r2SCAN run on MoB3 (molybdenum triboride) (R-3m), dilute In impurity finished: heat of solution of In = 4.32 eV, heat of solution of In at saturation = 4.32 eV, change of volume by one atom of In = 7.7 Å³
r2SCAN run on Ti5HfN5 (C2/m), dilute In impurity finished: heat of solution of In = 3.92 eV, heat of solution of In at saturation = 4.22 eV, change of volume by one atom of In = 5.4 Å³
r2SCAN run on V6C5 (P3112), dilute In impurity finished: heat of solution of In = 3.93 eV, heat of solution of In at saturation = 3.93 eV, change of volume by one atom of In = 6.8 Å³
r2SCAN run on zeta-Fe2N-type tungsten semicarbide, dilute In impurity finished: heat of solution of In = 2.90 eV, heat of solution of In at saturation = 2.90 eV, change of volume by one atom of In = 4.7 Å³
r2SCAN run on Hf2Ti2N3 (C2/m), dilute In solute finished: heat of solution of In = 3.64 eV, heat of solution of In at saturation = 3.94 eV, change of volume by one atom of In = 2.5 Å³
r2SCAN run on Co3FeB4 (Pm), dilute In impurity finished: heat of solution of In = 3.62 eV, heat of solution of In at saturation = 3.62 eV, change of volume by one atom of In = 9.0 Å³
r2SCAN run on Ta3W (Immm), dilute In solute finished: heat of solution of In = 0.50 eV, heat of solution of In at saturation = 0.52 eV, change of volume by one atom of In = 4.9 Å³
r2SCAN run on PdNiSi2 (Pmc21), dilute In impurity finished: heat of solution of In = 0.46 eV, heat of solution of In at saturation = 0.73 eV, change of volume by one atom of In = 8.0 Å³
r2SCAN run on C49 hafnium disilicide (Cmcm), dilute In impurity finished: heat of solution of In = 0.74 eV, heat of solution of In at saturation = 0.74 eV, change of volume by one atom of In = 8.2 Å³
r2SCAN run on VHfB4 (P6/mmm), dilute In impurity finished: heat of solution of In = 2.74 eV, heat of solution of In at saturation = 2.74 eV, change of volume by one atom of In = 2.6 Å³
r2SCAN run on Nb5N6 (P63/mcm), dilute In impurity finished: heat of solution of In = 1.58 eV, heat of solution of In at saturation = 1.58 eV, change of volume by one atom of In = 3.4 Å³
r2SCAN run on Ir3Fe2 (R-3m), dilute In impurity finished: heat of solution of In = 0.23 eV, heat of solution of In at saturation = 0.64 eV, change of volume by one atom of In = 6.6 Å³
r2SCAN run on Ti5HfC5 (C2/m), dilute In impurity finished: heat of solution of In = 2.64 eV, heat of solution of In at saturation = 3.34 eV, change of volume by one atom of In = 4.9 Å³
r2SCAN run on Nb2B3 (Cmcm), dilute In impurity finished: heat of solution of In = 2.82 eV, heat of solution of In at saturation = 2.82 eV, change of volume by one atom of In = 3.1 Å³